Calculated properties

With PBE, we obtain for orthorhombic YCo2 [Cmcm, #63] a ΔHf of -0.13 eV per atom.
Calculations on tetragonal Ba2Ga2Rh2F3 [P4/nmm, #129] with r²SCAN yield a ΔHf of -2.42 eV per atom.
Calculations on triclinic Ba2YAlSe5 [P-1, #2] with r2SCAN+rVV10 yield a ΔHf of -2.04 eV per atom.
With r²SCAN, we obtain for monoclinic LiBeN [P21/c, #14] a ΔHf of -0.89 eV per atom.
Calculations on hexagonal SrZnTl [P63/mmc, #194] with r²SCAN yield a ΔHf of -0.36 eV per atom.
Calculations on orthorhombic LiFeS2 [Pna21, #33] with r2SCAN+rVV10 yield a ΔHf of -0.93 eV per atom.
With PBE, we obtain for hexagonal NaAu3Ga2 [P6/mmm, #191] a ΔHf of -0.27 eV per atom.
With r²SCAN, we obtain for cubic SrNi2 [Fd-3m, #227] a ΔHf of 0.10 eV per atom.
With r2SCAN+rVV10, we obtain for rhombohedral BaSrGa6Te8 [R-3m, #166] a ΔHf of -0.78 eV per atom.
With r2SCAN+rVV10, we obtain for SiAs2S5 [C2] a ΔHf of -0.34 eV per atom.
Calculations on orthorhombic KU2O6 [P212121, #19] with r2SCAN+U yield a ΔHf of -3.17 eV per atom.
Calculations on tetragonal Li2YScO4 [I-4m2, #119] with r²SCAN yield a ΔHf of -3.17 eV per atom.